DFT results

crystal & space group & case & method & remark & result & measured \\
\hline
orthorhombic As2CaSb2Sr7 & Imma, no. 74 & dopants far apart & rev-vdW-DF2 & doubtful: it includes the strain energy of another functional's geometry & defect pairing energy (negative when pairing is favourable) -0.028 eV & - \\
(001)-oriented tetragonal AsIn surface & P4_2/mnm, no. 136 & 6.5 Å slab & PBEsol+D3(BJ) & - & ionization potential (IP) 4.8 eV & AsIn (F-43m): ionisation energy = 5.31 eV (photothreshold) \\
zinc-blende TeZn & - & Zn-site Hf, doped with 12.5% hafnium & DFT-PBEsol & doubtful: the moment doesn't fit the electron count, so bands are partly filled on this k-mesh & net spin magnetization integrated over the cell 1.157 μ_B; maximum atom-resolved spin moment 0.502 μ_B & - \\
tetragonal IrSi3U & I4mm, no. 107 & Ir-site Pd, site fraction 1/5 & DFT-PBEsol & - & density of states within about 0.4 eV of the Fermi energy 1.366 states/eV per atom; DOS spin polarization near EF 65.97 %; net spin magnetization integrated over the cell 10.7 μ_B; maximum atom-resolved spin moment 2.020 μ_B & - \\
orthorhombic C5Ta2Ti3 & Immm, no. 71 & - & hybrid DFT (HSE06) & - & density of states within about 0.2 eV of the Fermi energy 0.224 states/eV per atom & - \\
Sc5RuPd4 & P4/mmm & (110) surface, 4.6 Å film & HSE03 & - & density of states within about 0.2 eV of the Fermi energy 0.594 states/eV per atom & - \\
tetragonal GaSb3Zr2 & P-4m2, no. 115 & neutral Ga antisite on the Zr site, 24 atoms/cell & DFT-PBEsol & - & density of states within about 0.4 eV of the Fermi energy 0.485 states/eV per atom & - \\
(11-20)-oriented rhombohedral Cd4MgS2Te3 surface & R3m, no. 160 & 8.8 Å slab & DFT-PBEsol & - & computed smallest direct gap 1.516 eV & - \\
(11-20)-oriented rhombohedral Mg2S4TeZn3 surface & R3m, no. 160 & 7.9 Å slab & hybrid DFT (HSE06) & - & surface energy σ 0.3 J/m^2 & - \\
monoclinic MgRb2Se4Zn2 & C2/m, no. 12 & - & PET-OMat-S (machine-learned potential) & - & ΔEf -1.0 eV atom⁻¹ & - \\
(11-20)-oriented trigonal BaSb2Zn2 surface & P-3m1, no. 164 & 9.1 Å slab & MGGAC & - & conduction band minimum below the vacuum level 2.7 eV & - \\
(101)-oriented tetragonal MoNi4 surface & I4/m, no. 87 & 11.9 Å slab & rev-vdW-DF2 & - & work function 5.0 eV & - \\
orthorhombic CdMg6O8Zn & Cmmm, no. 65 & neutral H interstitial defect, 32 atoms/cell & hybrid DFT (HSE06) & - & computed largest eigenvalue gap in the neighborhood of the Fermi level 2.678 eV; computed energy of the lowest unoccupied state relative to the highest occupied state 0.000 eV & - \\
rhombohedral ordered In0.25Al0.75P & R3m, no. 160 & neutral vacant P site (site 3 of 4), 32 atoms/cell & HISS & doubtful & net spin magnetization integrated over the cell 0.500 μ_B; maximum atom-resolved spin moment 0.053 μ_B & - \\
monoclinic Br5SbSr4 & C2/m, no. 12 & - & DFT (r2SCAN) & - & volume per atom 39 Å³/atom & - \\
orthorhombic As3Ga2In & Pmm2, no. 25 & neutral vacant Ga site (site 2 of 3), 24-atom host supercell, chemical potentials taken from the elemental phases & r2SCAN+D3(BJ) & doubtful & E_form 3.5 eV & - \\
(010)-oriented orthorhombic AgInS3Ti surface & Cmcm, no. 63 & 15.1 Å slab & mBEEF & doubtful: it includes the strain energy of another functional's geometry & surface energy σ 0.4 J/m^2 & - \\
TaRu2 & I41/amd & - & PET-OMAD-S (machine-learned potential) & - & volume per atom 15 Å³/atom & - \\
triclinic Cu2STe2Zr & P-1, no. 2 & neutral vacant Te site (4-fold site), 24 atoms/cell & r2SCAN+D3(BJ) & - & net spin magnetization integrated over the cell 2 μ_B; maximum atom-resolved spin moment 0.591 μ_B & - \\
trigonal Co3IrNi2 & P3m1, no. 156 & - & hybrid DFT (HSE06) & - & density of states within about 0.2 eV of the Fermi energy 0.348 states/eV per atom; DOS spin polarization near EF -30.94 % & - \\
monoclinic AgGaSSe & Pc, no. 7 & - & r2SCANh & doubtful: it includes the strain energy of another functional's geometry & E_mix (ref. AgGaS2 and AgGaSe2, both Pna21) 4.255 meV per atom & - \\
tetragonal Ca5Mg & P4/mmm, no. 123 & - & MEAM (force field) & - & volume per atom 39 Å³/atom & - \\
ordered NiSe0.5S1.5 & - & Se-site P in a sheet, site fraction 1/6 & hybrid DFT (HSE06) & - & computed largest eigenvalue gap in the neighborhood of the Fermi level 0.704 eV; computed energy of the lowest unoccupied state relative to the highest occupied state 0.000 eV & - \\
gamma-GaSe & - & Ga-site Hf (site 2 of 2), site fraction 1/14 & M08-HX & - & computed energy of the lowest unoccupied state relative to the highest occupied state 2.724 eV; net spin magnetization integrated over the cell 1 μ_B; maximum atom-resolved spin moment 0.474 μ_B & - \\
cubic Ba2InO6Re & Fm-3m, no. 225 & In-site Pb, site fraction 1/4 & DFT-PBEsol & - & substitutional energy 1.7 eV & - \\
orthorhombic BaFeNiP2 & Imm2, no. 44 & Ba-site Cs, site fraction 1/6 & hybrid DFT (HSE06) & - & density of states within about 0.4 eV of the Fermi energy 0.343 states/eV per atom; net spin magnetization integrated over the cell 0.000 μ_B; maximum atom-resolved spin moment 2.808 μ_B & - \\
MgMnC2O6 & R-3 & neutral Mg-on-Mn antisite, 40-atom cell & DFT-PBEsol & - & net spin magnetization integrated over the cell 15 μ_B; maximum atom-resolved spin moment 4.344 μ_B & - \\
tetragonal Fe5GaGe2 & I4/mmm, no. 139 & neutral Ge antisite on the Ga site, 32 atoms/cell & mBEEF & - & density of states within about 0.4 eV of the Fermi energy 0.765 states/eV per atom; DOS spin polarization near EF -47.30 %; net spin magnetization integrated over the cell 40.29 μ_B; maximum atom-resolved spin moment 2.600 μ_B & - \\
(100)-oriented tetragonal PtRh3 surface & I4/mmm, no. 139 & 5.7 Å slab & hybrid DFT (HSE06) & - & density of states within about 0.2 eV of the Fermi energy 0.895 states/eV per atom & - \\
tetragonal LaMg2Pt2 & I4/mmm, no. 139 & Pt-site Au, site fraction 1/10 & DFT (r2SCAN) & - & substitutional energy 0.7 eV & - \\
Ba6NiAu & P-31c & (11-20) surface, 7.7 Å film & DFT (r2SCAN) & - & surface energy σ 0.4 J/m^2 & - \\
triclinic Ag7Cu2 & P-1, no. 2 & - & hybrid DFT (HSE06) & doubtful: it includes the strain energy of another functional's geometry & ΔEf 0.1 eV atom⁻¹ & - \\